According to PBEsol, Cr1 Mn3 Mo2 (R-3m) ((0001) biaxial strain, ε = +1%) (remark: without LO-TO splitting) has a highest optical phonon frequency at Γ of 354 cm^-1.